PET-OMat-S (machine-learned potential) predicts that hexagonal Ir5B4 (#194) has a Voigt–Reuss–Hill shear modulus of 102.6 GPa, an E_VRH of 275.8 GPa, an elastic stiffness c11 of 420.5 GPa, an elastic stiffness c12 of 275.1 GPa, an elastic stiffness c13 of 236.7 GPa and an elastic stiffness c33 of 340.3 GPa.